Calculated properties

amorphous Ta2O5 with 4.7 OH/nm², reaction O-H* + MoF6 → O-MoF5* + HF, in-plane cell area 1.27 nm², pressure of the gas 10 Pa by transition-state theory on r2SCAN+rVV10 (remark: not checked against measurements; one patch of a glass that a learned potential made; other bonds change too; the slab has a lower form) => Arrhenius activation energy of desorption of the gaseous product (250 °C) 0.49 eV, log10 of the prefactor of desorption of the gaseous product in s⁻¹ (250 °C) 15.6, log10 of the rate constant of desorption of the gaseous product in s⁻¹ (250 °C) 10.9
amorphous SiO2 with 4.1 Si-CH3 per nm², C atom (in C4H8O; bonded to 2 H and 2 C; one of 2 alike) of reacted butanal (turned into C5H11O (with CH3 from the slab, on Si)), coverage 0.69 per nm² by r2SCAN ΔSCF on r2SCAN+rVV10 geometries (remark: not checked against measurements; one small patch, and a learned potential made the glass; other products may be lower) => core-level C 1s binding-energy shift (relative to C bonded to 2 H and 2 C in gaseous butanal, 1.50 and 1.52 Å from its heavy neighbours) -1.74 eV, initial-state part of the C 1s shift (relative to C bonded to 2 H and 2 C in gaseous butanal, 1.50 and 1.52 Å from its heavy neighbours) -0.86 eV, final-state (screening) part of the C 1s shift (relative to C bonded to 2 H and 2 C in gaseous butanal, 1.50 and 1.52 Å from its heavy neighbours) -0.88 eV
Si2Cl6/Ru(0001), clean surface, coverage 0.99 per nm², reacted: split into SiCl (on Ru), 3 × Cl (on Ru) and SiCl2 (on Ru), 1 Si-Si and 3 Si-Cl bonds opened by rev-vdW-DF2 (remark: the same calculation in r2SCAN+rVV10 missed its lab check; other products may be lower) => reactive adsorption energy from the gas (negative if exothermic) -6.07 eV
SiH(GeH3)(SiH3)-GeH3(aq), reactant, before attack at the bond written as a dash by ωB97M-V/SMD//B3LYP-D4 => Si-Ge Wiberg bond order (bond to the leaving group) 0.99, intrinsic atomic orbital charge on the central Si 0.09 e, intrinsic atomic orbital charge on the leaving Ge 0.25 e, HOMO energy -9.526 eV, LUMO energy (may be a diffuse state) 1.182 eV